crystal, symmetry, case, functional, result
PtCuZn3 intermetallic, "C2/c, monoclinic", "gold at the copper position, site fraction 1/6", DFT-r2SCAN, lattice constant a 4.572 Å; lattice constant b 13.68 Å; lattice constant c 4.568 Å; mean distance from the doped site to its 12 nearest neighbours 2.741 Å; change in volume per atom 1.567 %
hafnium tantalum titanium oxide Hf2TaTiO8, "C222, orthorhombic", -, DFT-HSE06, magnetic moment 0.08 μB per atom
RhPt3Zn4 intermetallic, "P4/mmm, tetragonal", "magnesium at the zinc position, site fraction 1/16", SOGGA, density of states within about 0.4 eV of the Fermi level 0.246 states/eV per atom
Ag6SbAsO8, "P23, cubic", -, DFT (LDA), volume 14.0 Å³ per atom